First-principles data

AuIn₃Sn (Cm)
functional: MACE-MPA-0 (machine-learned potential)
formation energy: -0.06 eV/atom

Cu₂O₈SSe (Amm2)
functional: SevenNet-0 (machine-learned potential)
formation energy: -0.81 eV/atom

Al₂GaInN₆Sc₂ (Cm)
functional: PBEsol
formation energy: -1.13 eV/atom

TaNb2C3 (R32)
functional: PET-MAD-S 1.6 (machine-learned potential)
formation energy: -0.34 eV/atom

BaMoO₈P₂ (C2/m)
functional: MS2
remark: doubtful: it includes the strain energy of another functional's geometry
formation energy: -2.52 eV/atom

β-HgS (F-43m)
functional: PBEsol
remark: doubtful
formation energy: -0.18 eV/atom
measured: formation enthalpy -53.6 kJ/mol (black, cubic)

Cd₁₂S₂Se₉Te (Cm)
functional: PBEsol
formation energy: -0.56 eV/atom

HfVS4 (C2/m), sheet, 1 layer
functional: PBE+D3(BJ)
formation energy: -1.16 eV/atom